Simulation summary

At the DFT-LDA level, YZr3 (Pmm2) shows a calculated band gap of 0.00 eV.
According to MACE-MPA-0 (machine-learned potential), TlCdInI2Br4 (C2) has a volume of 39.3 Å³/atom.
At the DFT-LDA level, CaMgSe2 (C2/m) shows a volume of 26.6 Å³/atom.
According to r2SCAN meta-GGA, L12-ordered Fe3Pt (-1.5% (111) biaxial strain) (remark: without LO-TO splitting) has a highest zone-center phonon frequency of 284 cm-1.
At the DFT (PBEsol) level, Zr6Si2Al (P-62m) shows a phonon-limited resistivity at 300 K of 107.2 μΩ cm.
At the r2SCAN meta-GGA level, Mg2Sb2O7 (C2/m) shows a formation energy of -1.98 eV/atom.
According to LAK, VPdGa (P-62m) has a calculated band gap of 0.00 eV.
At the DFT (PBEsol) level, V2RhC (R-3m) shows a bulk modulus of 261 GPa.
At the SevenNet-0 (machine-learned potential) level, NbCo3Al2 (P4/mmm) shows a shear modulus (Hill average) of 40.15 GPa, a Young's modulus (Hill average) of 112.8 GPa, an elastic constant C11 of 216.4 GPa, an elastic constant C12 of 171.2 GPa, an elastic constant C13 of 195.9 GPa and an elastic constant C33 of 250.9 GPa.
At the PET-OMat-S+D3(BJ) (machine-learned potential) level, SbS (P-3m1) shows a volume of 25.0 Å³/atom.
At the PET-OMAD-S (machine-learned potential) level, BaMg4Ga2Pb (P4/mmm) shows a formation energy of -0.26 eV/atom.
At the HSE06 hybrid DFT level, Cs2TlGaSe6 (Cm) shows a calculated band gap of 0.69 eV.
At the AM05 level, Pb3GeO6 (R-3) shows a formation energy of -1.07 eV/atom.
At the DFT (PBEsol) level, Zr3Ag2PdAl3 (P-62m) (remark: without LO-TO splitting) shows a highest zone-center phonon frequency of 336 cm-1.
At the DFT-LDA level, In2BiSe (R-3m) shows a bulk modulus of 58 GPa.
At the DFT (PBEsol) level, ordered SrCuSi0.5Ge0.5 (P-6m2) shows a lowest optical phonon at the zone centre (negative if imaginary) of 75.27 cm⁻¹.